| Compound | Symmetry | System | Method | Remark | Result |
|---|---|---|---|---|---|
| LuPdSn | P-62m, no. 189 | geometry optimized at the r²SCAN level | LAK + Boltzmann transport with a constant mean free path | the same calculation in r2SCAN missed its lab check; so anisotropic that a polycrystal's value can lie far from the mean | apparent carrier density from the size of the mean Hall coefficient at 295 K 0.678 ×10²² cm⁻³; Hall mobility at 295 K per nm of mean free path 4.22 cm²/(V s) |
| adlayer of chd on Al-terminated RuAl(100) | - | 1.07 nm² cell, chd: 1,3-cyclohexadiene | rev-vdW-DF2 | a forced packing, past saturation | work function (3.7 per nm²) 4.32 eV; mean Bader charge per adsorbate (3.7 per nm²) -1.39 e |
| amorphous SiO2 with 4.1 OH per nm² | - | MoF6 adsorbed on a full inhibitor layer of bis(dimethylamino)dimethylsilane (bound by SiMe2(NMe2)2 + H* → SiC4H12N* + C2H7N; 2.1 per nm²), less one molecule per cell,, 1.45 nm² cell | transition-state theory on rev-vdW-DF2//r²SCAN+rVV10 | not checked against measurements; its electronic state is in doubt; one patch of a glass that a learned potential made; the reference layer relaxed to a lower form; the slab has a lower form; with estimated vibrations | log10 of the rate constant of molecular desorption in s⁻¹ (250 °C) 12.7 |
| gas-phase reaction Al(Me-amd)(CH3)2 → Al(CH3)2 + Me-amd | - | Me-amd: N,N'-dimethylacetamidinate | a collision-limit estimate on ωB97M-V//PBE0-D3(BJ) with Lindemann falloff | not checked against measurements | log10 of an upper bound on the rate constant in s⁻¹ (300 °C, in 100 Pa of N2) -26.3 |
| Ba-doped polar orthorhombic HfO2 (Pca2₁) with Ba on 9.38% of cation sites and charge-compensating vacancies on 4.69% of O sites | - | mechanically free, single Hf29Ba3O61 SQS, monodomain, long axis as 1, polarization as 3, sign of P taken from the fluorite reference | r²SCAN+rVV10 | a more distorted form of the stress-free polar phase is lower | clamped-ion piezoelectric constant e33 0.51 C/m²; internal-strain part of the piezoelectric constant e33 -2.20 C/m²; clamped-ion elastic constant C33 402 GPa |
| reaction Si(OH)3-OSn(OH)3 + H2O assisted by H3PO4 (aqueous Si–O cleavage, Sn silicate cluster model) | - | explicit solvation by 3 further H2O, 1 mol dm⁻³ etchant, by an associative mechanism | LC-ωPBE-D3(BJ)/SMD//B3LYP-D4 | this method missed its lab check; the metal has fewer neighbors than in many solids, so may react far more easily than its film; the metal may hold too few waters; forms with a further bridge, which can be much lower, were left out | Gibbs energy barrier at 25 °C (largest rise from the reactants or any minimum reached first) 64.2 kJ/mol; log10 of the Eyring rate per bond in s⁻¹ (25 °C, 1 mol/L of etchant) 1.5 |
| single W adatom on monolayer WSe2 | - | - | DFT (PBEsol) | the same calculation in r2SCAN+rVV10 missed its lab check on barriers; the adatom is metastable, as it's lower once it enters or rearranges the surface | hopping diffusion barrier in the easiest direction 0.454 eV |
| isolated neutral K–Sb diatomic system | - | lowest-lying state found, measured from the free-atom dissociation limit | scalar-relativistic ωB97M-V | not checked against measurements | interaction energy (0.6 Å apart) 1007.7 eV; interaction energy (0.7 Å apart) 597.2 eV; interaction energy (0.8 Å apart) 374.1 eV; interaction energy (0.9 Å apart) 247.0 eV; interaction energy (1 Å apart) 168.1 eV; interaction energy (1.1 Å apart) 116.0 eV |
| gaseous LaBr3 | - | name: lanthanum tribromide | ωB97X-D3(BJ) | - | Hirshfeld charge on the La atom 0.88 e; Hirshfeld charge on each Br atom -0.29 e |
| gas-phase reaction SeH(NEt2) → SeH(NHEt) + C2H4 | - | - | CCSD(T)//PBE0-D3(BJ) | not checked against measurements | activation enthalpy at 298 K (one step) 273.7 kJ/mol |
| amorphous indium zinc oxide with an atomic In:Zn ratio of 1:3 | - | O atom (bonded to 4 Zn; 3.34 Å from the defect) (the lower in shift of 2 such) at an O vacancy (charge 0; the missing O was bonded to 1 In and 3 Zn; nearest metals Zn at 1.7 Å, Zn at 1.8 Å, In at 2.0 Å, Zn at 2.4 Å and In at 3.3 Å) | r2SCAN meta-GGA | not checked against measurements; a learned potential made the glass; with the core hole its sign may differ | initial-state O 1s binding-energy shift (relative to its element's mean in the defect-free film) -0.22 eV; initial-state O 1s binding-energy shift (relative to the same atom without the defect) -0.05 eV |
| hydroxylated hexagonal La2O3(0001) (10.0 OH nm⁻²) | - | reaction O-H* + HfCl4 → O-HfCl3* + HCl (first ligand exchange), 1.20 nm² surface cell | r²SCAN+rVV10 | other bonds change too | length of the new Hf-O bond in the product 1.93 Å |